DFT results

When Ba$_3$LaAlTiO$_8$ (Pc) is calculated with r2SCAN, the formation energy is -3.33 eV per atom. When BaOs$_2$Si$_2$ (I4/mmm) is calculated with r2SCAN, the G is 63 GPa and the tensile modulus is 147 GPa. When InGaSe2S (Cmc21) is calculated with DD-r2SCANH with spin-orbit coupling, the offset of the lowest direct gap above the band gap computed with DD-r²SCANH is 0.01 eV. We ran PBEsol on OsIr$_3$Al$_4$ (Im$\bar{3}$m) and found that its formation energy is -0.84 eV per atom. We ran Boltzmann equation in r2SCAN, with Be's mass set to 65.4 on Zn3BeS4 (P-43m) (temperature: 300, mass of: Be, mass: 65.4) and found that its off-diagonal share of the phonon thermal conductivity at room temperature from r2SCAN Boltzmann transport with one atomic species assigned a different mass is 0.99 %, its Γ$_{4ph}$/Γ$_{total}$ of heat-carrying phonons at room temperature (r2SCAN, BTE, mass of one element changed) is 11.0 %, its phonon mean free path at 50% cumulative lattice thermal conductivity at room temperature (BTE, r2SCAN, one element's mass changed) is 239.9 nm, its a-axis lattice thermal conductivity κ$_{lat}$ at room temperature with mass substitution on one element (r2SCAN, phonon BTE) is 25.11 W m⁻¹ K⁻¹, its κ$_l$,b (300 K, BTE, r2SCAN, mass substitution on one element) is 25.11 W m⁻¹ K⁻¹ and its phonon thermal conductivity in the c direction at room temperature from the BTE with r2SCAN force constants and one element assigned a different mass is 25.11 W m⁻¹ K⁻¹. We ran HSE06 with spin-orbit coupling where it matters, at 300 K on alpha-ZrNCl (Pmmn) and found that its hole density-of-states effective mass (HSE06) is 1.59 m0. We ran r2SCAN+rVV10 on Al$_7$Sb$_9$ (P3m1) (NSP calculation) and found that its theoretical smallest direct band-gap energy E$_g$,dir is 0.92 eV. We ran r2SCAN+D4 on Ge$_4$S$_5$ (Cmcm) and found that its B$_0$ is 23 GPa. We ran HSE06 on GeTa$_8$TeO$_{25}$ (I$\bar{4}$) and found that its formation energy is -2.59 eV per atom. We ran r2SCAN+rVV10 on the (113) surface of Ba2Bi6O8Se3 (P-4m2) and found that its surface formation energy is 0.58 J/m^2. We ran HSE06+D3 on Bi$_2$MgTe$_4$ (R$\bar{3}$m) and found that its theoretical band gap is 0.91 eV. We ran Boltzmann equation in r2SCAN, with Mg's mass set to 65.4 on ordered Mg$_{0.5}$Zn$_{0.5}$O (Pmc2$_1$) (temperature: 300, mass of: Mg, mass: 65.4) and found that its r2SCAN Boltzmann-transport lattice thermal conductivity κ$_{lat}$ at room temperature, averaged over x, y and z, with the mass of one element artificially changed is 46.04 W m⁻¹ K⁻¹, its lattice thermal conductivity along the most conductive direction at room temperature (BTE, r2SCAN, atomic mass of one element changed) is 48.72 W m⁻¹ K⁻¹, its smallest principal component of the lattice thermal conductivity tensor at room temperature from the Boltzmann transport equation with r²SCAN and a modified mass for one element is 41.69 W m⁻¹ K⁻¹, its lattice thermal conductivity anisotropy κ$_{max}$/κ$_{min}$ at room temperature with one element's mass changed (BTE, r2SCAN) is 1.17, its mean phonon thermal conductivity of the isotopically pure crystal at room temperature from the Boltzmann transport equation in r2SCAN, with the mass of one element altered is 51.81 W m⁻¹ K⁻¹ and its average phonon linewidth-to-frequency ratio at room temperature from the r2SCAN Boltzmann transport equation with the mass of one element modified is 0.73 %. When Li$_2$Ti$_2$CoIrSi$_2$ (I$\bar{4}$2d) (temperature: 900, bands: hse06, carriers: holes, doping: 19) is calculated with derived from AMSET without the carriers' screening of phonons (r2SCAN's bands fitted to HSE06's, with spin-orbit coupling), and from the phonons' Boltzmann equation (r2SCAN), the p-type zT_max at 900 K with κ$_{lat}$ extrapolated from 300 K is 0.8. We ran strained cells' stresses (r2SCAN+rVV10) on Mg$_4$HgCd$_2$ZnSb$_{16}$ (P1) and found that its AMSET input longitudinal modulus is 56 GPa. We ran HSE06 on ordered Ga$_{0.2}$Al$_{0.8}$P (Cmc2$_1$) (temperature: 300, grain: 20) and found that its isotopically pure mean κ$_L$ at room temperature (HSE06, BTE) is 41.27 W m⁻¹ K⁻¹, its relative weight of the four-phonon channel in the scattering of phonons that carry heat, from HSE06-based Boltzmann transport at room temperature is 6.7 % and its κ-weighted median phonon MFP (HSE06, BTE, 300 K) is 234.2 nm. We ran r2SCAN+rVV10 on AlSbSiB$_3$N$_3$Te (P3) and found that its density is 3.33 g/cm³, its E$_{compound}$ − E$_{competing}$ phases is 85 meV/atom and its E$_{coh}$ is 5.58 eV per atom. We ran ensemble Monte Carlo (on r2SCAN's valleys corrected by HSE06) on In$_5$Al$_4$P$_9$ (I$\bar{4}$m2) (bands: hse06, direction: fastest, kelvin: 300, field: 100, length: 50) and found that its MC-simulated electron mobility μ$_n$ along the applied field is 270 cm²/Vs. We ran HSE06 with spin-orbit coupling where it matters, at 300 K on tetragonal ZrO$_2$ (carriers: holes) and found that its hole density-of-states effective mass (HSE06) is 8.42 m0. We ran r2SCAN+rVV10 on the (201) Rb$_2$SnCl$_2$F$_2$ surface (Pnma) and found that its surface formation energy is 0.21 J/m^2. When Ba2NbO4 (I4/mmm) is calculated with Meep, on r2SCAN, the ER of the wire-grid polarizer (WGP) at 248 nm is 15.6 dB and the transmission of the wire grid at 248 nm is 59 %. When NaV4O9 (Pc) is calculated with r2SCAN+U, the density is 3.67 g/cm³ and the E$_{compound}$ − E$_{competing}$ phases is 48 meV/atom. We ran Boltzmann equation in the hybrid HSE06 on Bi$_2$Ti$_2$O$_7$ (P2$_1$) (temperature: 300) and found that its mean phonon thermal conductivity at room temperature from Boltzmann transport with the HSE06 hybrid functional is 1.33 W m⁻¹ K⁻¹, its lowest principal lattice thermal conductivity (LTC) at room temperature from an HSE06 phonon BTE calculation is 1.03 W m⁻¹ K⁻¹, its anisotropy factor κ$_{lat}$(max)/κ$_{lat}$(min) at room temperature from the BTE with the HSE06 hybrid functional is 1.75, its mean relative phonon linewidth at room temperature (BTE, HSE06) is 6.01 % and its off-diagonal fraction κ$_{OD}$/κ$_L$ at room temperature from phonon Boltzmann transport at the HSE06 level is 64.66 %. We ran phonons alone in r2SCAN, at 300 K on LiCuAl4 (I4/mmm) and found that its electron λ$_{mfp}$ (300 K, r2SCAN) is 12.8 nm. When MgZn2-type DyRe$_2$ is calculated with PBEsol, the phonon-limited resistivity along the most conductive direction at room temperature is 44.20 micro-ohm cm, the electrical resistivity anisotropy ratio (max/min) is 1.23, the phonon-limited electrical resistivity at 77 K from the Ziman formula is 9.38 micro-ohm cm, the relative temperature coefficient of the electron-phonon resistivity, d(ln ρ)/dT, at room temperature is 0.350 % per K, the Drude transport lifetime τ$_{tr}$ at room temperature is 6.1 fs and the DFT-PBEsol intraband plasma frequency is 3.98 eV.